Simulation summary

Within r2SCAN+rVV10, a neutral vacancy on the Co sublattice (VCo) (next to 4 Co, 2 Fe and 6 Ni) in Ni3Co3Fe4 [Pm] (periodic cell with 40 atoms) (remark: doubtful: the cells may differ in a second way, such as a distortion that only some of them made, so their differences needn't come from the stated change) is found to have a D(E) averaged from about 0.4 eV below to about 0.4 eV above EF of 0.750 states/eV per atom, a spin polarization near EF of -65.72 %, a net spin magnetization integrated over the cell of 73.64 μ_B and a largest atomic spin magnetic moment of 3.031 μ_B.
Within DFT (r2SCAN), Au-site Co (CoAu) in Au2Nb3 [I4/mmm] (1 out of 10) is found to have a D(E) averaged from about 0.4 eV below to about 0.4 eV above EF of 0.690 states/eV per atom.
A neutral vacancy on the Bi sublattice (VBi) in BiZnPd6 [P4/mmm] (periodic cell with 32 atoms) was studied in DFT (r2SCAN), where its D(E) averaged from about 0.4 eV below to about 0.4 eV above EF equals 0.780 states/eV per atom.
Sn2Si6C7Ge [R3m] was studied in vdW-DF2, where its D(E) averaged from about 0.4 eV below to about 0.4 eV above EF equals 0.094 states/eV per atom.
Within r2SCAN+SOC, a neutral vacancy on the Rh sublattice (VRh) in Rh2FeS4 [I4_1/amd] (periodic cell with 28 atoms) is found to have a D(E) averaged from about 0.4 eV below to about 0.4 eV above EF of 0.605 states/eV per atom.
Within r2SCAN+rVV10+SOC, a neutral Zr vacancy (15-fold site) in Zr3Pd2Zn7 [C2/m] (36-atom cell) is found to have a D(E) averaged from about 0.4 eV below to about 0.4 eV above EF of 0.668 states/eV per atom.
In-site Pb (PbIn) in Ga2In2Mg7 [C2/m] (1 out of 6) was studied in MS0, where its D(E) averaged from about 0.4 eV below to about 0.4 eV above EF equals 0.350 states/eV per atom.
Within r2SCAN+rVV10, CoMg [Fd-3m] is found to have a D(E) averaged from about 0.4 eV below to about 0.4 eV above EF of 0.826 states/eV per atom, a spin polarization near EF of -57.50 % and a largest atomic spin magnetic moment of 1.923 μ_B.
C-site Cl (ClC) in alpha-tantalum hemicarbide (11.1% Cl-doped) was studied in DFT (LDA), where its D(E) averaged from about 0.4 eV below to about 0.4 eV above EF equals 0.374 states/eV per atom.
Within hybrid DFT (HSE06), Sc5SiS4 [I4/m] is found to have a D(E) averaged from about 0.4 eV below to about 0.4 eV above EF of 0.339 states/eV per atom.
Within N12, Pb6S5 [C2/m] is found to have a D(E) averaged from about 0.4 eV below to about 0.4 eV above EF of 0.178 states/eV per atom.
Within DFT (r2SCAN), a neutral interstitial C atom (C_i) in In3Ti [I4/mmm] (periodic cell with 36 atoms) is found to have a D(E) averaged from about 0.4 eV below to about 0.4 eV above EF of 0.434 states/eV per atom.
A neutral Ge vacancy in BaZn2AlGe [I4mm] (25-atom cell) was studied in hybrid DFT (HSE06), where its D(E) averaged from about 0.4 eV below to about 0.4 eV above EF equals 0.281 states/eV per atom.
Np-site Zr (ZrNp) in fluorite-type neptunium dihydride (1 out of 8) was studied in hybrid DFT (HSE06) (remark: not the ground state; doubtful: the cells may be in different spin or electronic states, so their differences needn't come from the stated change), where its D(E) averaged from about 0.4 eV below to about 0.4 eV above EF equals 0.170 states/eV per atom, its spin polarization near EF equals -24.32 %, its net spin magnetization integrated over the cell equals 28.97 μ_B and its largest atomic spin magnetic moment equals 3.165 μ_B.
A neutral vacancy on the Y sublattice (VY) (8-fold site) in GaRu4Y5 [P4/mmm] (periodic cell with 40 atoms) was studied in hybrid DFT (HSE06), where its D(E) averaged from about 0.4 eV below to about 0.4 eV above EF equals 0.524 states/eV per atom.
A neutral Zr-on-Hf antisite in HfZrGe2 [R-3m] (28-atom cell) was studied in DFT (PBEsol), where its D(E) averaged from about 0.4 eV below to about 0.4 eV above EF equals 0.270 states/eV per atom.
Hg3Ca5 [Fmmm] was studied in BEEF-vdW, where its D(E) averaged from about 0.4 eV below to about 0.4 eV above EF equals 0.905 states/eV per atom.
A neutral interstitial H atom (H_i) in ordered AgSn0.5Ge0.5Te2 [Fmm2] (periodic cell with 32 atoms) was studied in optPBE-vdW, where its D(E) averaged from about 0.4 eV below to about 0.4 eV above EF equals 0.241 states/eV per atom.
Within SG4, Cu-site Pd (PdCu) (site 1 of 4) in Al2Cu4Ni [R3m] (6.25% Pd-doped) is found to have a D(E) averaged from about 0.4 eV below to about 0.4 eV above EF of 0.430 states/eV per atom.
A neutral Ba vacancy in Ba2Pt6SnGe [C2/m] (30-atom cell) was studied in optB88-vdW, where its D(E) averaged from about 0.4 eV below to about 0.4 eV above EF equals 0.331 states/eV per atom.
Within rVV10, Hf-site Bi (BiHf) (site 1 of 2) in TaHf4Se10 [P-3m1] (25% Bi-doped) is found to have a D(E) averaged from about 0.4 eV below to about 0.4 eV above EF of 0.346 states/eV per atom.
Pb substituting for Ti (11-fold site) in Ti2Sn [P63/mmc] (1 in 24) was studied in DFT (PBEsol), where its D(E) averaged from about 0.4 eV below to about 0.4 eV above EF equals 0.962 states/eV per atom.
Zn substituting for Ni (10-fold site) in VNi5In [P4/mmm] (1 in 20) was studied in AM05, where its D(E) averaged from about 0.4 eV below to about 0.4 eV above EF equals 0.778 states/eV per atom.
Within DFT (PBEsol), Ta-site vanadium in Pd9Ta2Te [P4/mmm] (1 out of 4) is found to have a D(E) averaged from about 0.4 eV below to about 0.4 eV above EF of 0.528 states/eV per atom, a spin polarization near EF of 25.78 %, a net spin magnetization integrated over the cell of 1.542 μ_B and a largest atomic spin magnetic moment of 1.452 μ_B.
Within hybrid DFT (HSE06), ordered Sc4SnSe1.5S1.5 [C2/m] is found to have a D(E) averaged from about 0.4 eV below to about 0.4 eV above EF of 0.351 states/eV per atom and an E_mix (ref. Sc4SnSe3 and Sc4SnS3, both Cmmm) of 13.82 meV atom⁻¹.
Within vdW-DF-C09, As substituting for Sn (site 3 of 4) in NiAuSn6 [C2/m] (1 in 24) is found to have a D(E) averaged from about 0.4 eV below to about 0.4 eV above EF of 0.473 states/eV per atom.
Within DFT (LDA), ZnAg2CaF8 [C2/m] is found to have a D(E) averaged from about 0.4 eV below to about 0.4 eV above EF of 0.417 states/eV per atom.
Within r2SCAN+SOC, a neutral vacancy on the Zr sublattice (VZr) (11-fold site) in Bi2SnZr6 [P31m] (periodic cell with 27 atoms) is found to have a D(E) averaged from about 0.4 eV below to about 0.4 eV above EF of 0.515 states/eV per atom.
Cu-site Au (AuCu) in CuRu2Ti3 [P4/mmm] (1 out of 4) was studied in r2SCAN+rVV10, where its D(E) averaged from about 0.4 eV below to about 0.4 eV above EF equals 0.602 states/eV per atom.
Within DFT (LDA), a neutral vacancy on the Si sublattice (VSi) (site 2 of 4) in Si7C3 [I-4m2] (periodic cell with 50 atoms) is found to have a D(E) averaged from about 0.4 eV below to about 0.4 eV above EF of 0.084 states/eV per atom.
Within optB88-vdW, Hf2ZrTi5N8 [R3m] is found to have a D(E) averaged from about 0.4 eV below to about 0.4 eV above EF of 0.390 states/eV per atom.
Within v2-sregTM, Mo7Ti [P2/m] is found to have a D(E) averaged from about 0.4 eV below to about 0.4 eV above EF of 0.606 states/eV per atom.